DFT results

| Formula | Symmetry | System | Functional | Remark | Result |
|---|---|---|---|---|---|
| ZnBiI | Cmcm | - | SevenNet-l3i5+D3(BJ) (machine-learned potential) | doubtful: it relaxed to a cell whose proportions differ from the given one's by over 8% | volume per atom 35.1 Å³/atom |
| V3Zr | Fm-3m | - | HSE06 hybrid DFT | - | volume per atom 15.2 Å³/atom |
| Bi2O2S | P-3m1 | biaxially strained by +1% in the (0001) plane | SOGGA11 | - | volume per atom 18.5 Å³/atom |
| K2RbCsOI2 | I4mm | - | PET-MAD-S 1.6 (machine-learned potential) | - | elastic modulus C44 5.00 GPa; polycrystalline Poisson's ratio ν (Hill average) 0.242 |
| RhSrO6I | P312 | - | DFT-LDA | doubtful: it includes the strain energy of another functional's geometry | formation enthalpy -1.61 eV/atom |
| LaY2Si6 | P6/mmm | - | r2SCAN meta-GGA | - | phonon-limited basal-plane resistivity at room temperature 28.96 μΩ·cm; ρc (phonon-limited, 300 K) 53.68 μΩ·cm; dimensionless electron–phonon coupling λel-ph 1.102; electron MFP at room temperature 3.112 nm |
| PdIrMg4Ge2 | P-6m2 | - | HISS | - | calculated electronic band gap 0.00 eV |
| Mo4C3 | Cmmm | - | PET-MAD-S 1.6 (machine-learned potential) | - | formation enthalpy -0.04 eV/atom |
| LuYO4 | C2/m | - | MACE-MPA-0 (machine-learned potential) | - | Hill-averaged shear modulus GH 58.60 GPa; E_Hill 156.6 GPa; highest zone-center phonon frequency of the computed cell 889.7 cm-1; formation energy referenced to the C2/m phases of YO2 and LuO2 4.216 meV per atom; polycrystalline Poisson's ratio ν (Hill average) 0.336; longitudinal wave velocity of the polycrystalline aggregate 5.769 km s⁻¹ |
| Pd5Rh | P4/mmm | -3% (100) biaxial strain, out-of-plane dimension fixed | GGA-PBEsol | - | lowest zone-centre optic mode frequency (negative when imaginary) 86.56 cm-1 |
| Ba3Sr2CaSi2Cl4 | C2 | - | r2SCAN meta-GGA | doubtful: the gap is so narrow that the bands may be inverted | hole conductivity effective mass (directional harmonic mean) 0.417 m_e |
| HfTa2W3C6 | P4/mmm | - | GGA-PBEsol | without LO-TO splitting | top zone-centre optical mode 695 cm-1 |
| SnCu3Rh6Si2 | Immm | - | r2SCAN meta-GGA | - | volume per atom 13.2 Å³/atom |
| NiLa2N2 | I4/mmm | - | HSE12 | without LO-TO splitting | top zone-centre optical mode 545 cm-1 |
| ordered AlP0.5As0.25Sb0.25 | R3m | biaxially strained by +3% in the (0001) plane | r²SCAN50 | - | calculated lowest direct bandgap 3.473 eV |
| ZrLa2SrO6 | R-3 | - | r2SCAN meta-GGA | - | formation enthalpy -3.55 eV/atom |
| ZrCd2O4 | Imma | - | DFT-LDA | - | volume per atom 13.8 Å³/atom |
| ordered CuIn0.5Ga0.5S2 | I-4 | - | r2SCAN meta-GGA | - | density ρ 4.594 g/cm^3; mean nearest-neighbor separation 2.323 Å; a-axis lattice constant 5.416 Å; c-axis length 10.84 Å; average nearest-neighbor distance around In (CN = 4) 2.478 Å |
| CrRb2F4 | I4/mmm | - | r2SCAN meta-GGA | without LO-TO splitting | top zone-centre optical mode 438 cm-1 |
| Pb2AlYMg | P3m1 | - | PET-OMat-S (machine-learned potential) | without LO-TO splitting | top zone-centre optical mode 215 cm-1 |
| ordered Si0.5Ge0.375Sn0.125 | P3m1 | - | GGA-PBEsol | - | volume per atom 22.6 Å³/atom |
| KLiCdO2 | P3m1 | - | r2SCAN meta-GGA | - | electron effective mass 0.34 m_e |
| Cs2LiSb | F-43m | - | MACE-MPA-0 (machine-learned potential) | without LO-TO splitting | top zone-centre optical mode 137 cm-1 |
| GaYN2 | P-4m2 | - | GGA-PBEsol | - | elastic-constant Debye temperature TD 340.6 K |
| Co3ScLu2C6 | C2 | - | N12 | - | electronic DOS in a window of about ±0.4 eV centered on the Fermi energy 0.401 states/eV per atom; formation energy referenced to the Amm2 phases of ScCoC2 and LuCoC2 8.517 meV per atom |
| Sr2Ge3Al5 | P-4m2 | - | GGA-PBEsol | doubtful | electronic DOS in a window of about ±0.2 eV centered on the Fermi energy 0.416 states/eV per atom |
| AlV | Cmmm | - | GGA-PBEsol | - | electronic DOS in a window of about ±0.2 eV centered on the Fermi energy 0.625 states/eV per atom; average electron speed at the Fermi level 3.674 10⁵ m/s; Hill-averaged shear modulus GH 84.98 GPa; E_Hill 215.3 GPa; polycrystalline Poisson's ratio ν (Hill average) 0.267; longitudinal wave velocity of the polycrystalline aggregate 7.565 km s⁻¹ |
| ZrSe2 | R-3m | -1.5% biaxial strain in the (0001) plane | BEEF-vdW | - | volume per atom 27.9 Å³/atom |
| B3As2Sb | I-4m2 | biaxially strained by +1% in the (001) plane | r2SCAN meta-GGA | - | relative change in the (001) interplanar spacing -0.507 % |
| ZnAgPd2 | P4/mmm | - | DFT-LDA | - | lowest zone-centre optic mode frequency (negative when imaginary) 121.5 cm-1 |
| VNi5 | Cmmm | - | HISS | - | volume per atom 10.5 Å³/atom |
| LiCuHfBr6 | R3 | - | RS-DDH | - | calculated electronic band gap 4.15 eV |